Formula  System  Functional  Remark  Binding energy (positive if bound) relative to 3 separate atoms of interstitial H 5.5 Å into the Si (Fermi level at mid-gap of Si) [eV]
Si vacancy plus 3 H atoms near the interface of Si₄O₅N₂ on an Si(001) substrate  z = 3.4 Å into Si, with z = 0 at interface 1  HSE  one site in one model; a nearby site is lower; a lower state of another sort isn't counted; a broken-symmetry spin state; not checked against measurements  6.50